Calculated properties

Q: What does MACE-MPA-0 (machine-learned potential) give for orthorhombic Mo-Ni compound MoNi in Pmma (on the lattice of MoPt)?
A: The minimum optical phonon frequency ω_min at the Γ point (imaginary modes negative) is 23.90 cm^-1.

Q: What does MACE-MPA-0+D3(BJ) (machine-learned potential) give for tetragonal rubidium silver bromide (RbAgBr2) in P4/nmm?
A: The minimum optical phonon frequency ω_min at the Γ point (imaginary modes negative) is 18.30 cm^-1.

Task: estimate the GGA-PBEsol result for RbTlSe in R3m (on the lattice of RbTlS).
Answer: minimum optical phonon frequency ω_min at the Γ point (imaginary modes negative) 71.87 cm^-1, average electronic part of the relative permittivity 6.470 and static refractive index n(0) averaged over directions 2.544

Q: What does MACE-MPA-0 (machine-learned potential) give for cubic Zr-V-W compound ZrV4W in F-43m?
A: The minimum optical phonon frequency ω_min at the Γ point (imaginary modes negative) is 113.7 cm^-1.